Calculated properties

DFT-PBEsol predicts that the band of the C-C stretch of CH bonded to two C and Hf (mixed with the bend of CH bonded to two C and Hf; the 2nd highest in wavenumber of 3 such; 5 modes per cell) at the reacting site after the step Si-H* + Hf(MeCp)2Me(OMe) → Si-Hf(MeCp)2(OMe)* + CH4 on dimerized Si(100) slab (2×1 reconstruction, one terminal H per dimer atom) (1.2 nm² supercell) (remark: the product may have lower forms) has an average length of the stretching bonds of 1.419 Å.
rev-vdW-DF2 predicts that the band of the antisymmetric Si-C stretch of CH3 bonded to Si (mixed with the rock of CH3 bonded to Si; 2 modes per cell) at the reacting site after the step O-H* + SiMe3(NMe2) → O-SiMe3* + HNMe2 on dried amorphous SiO2 surface exposing strained silicon atoms and bearing 1.4 free OH groups per square nanometer (1.5 nm² supercell) (remark: one small patch, and a learned potential made the glass; the product may have lower forms) has an average length of the stretching bonds of 1.870 Å.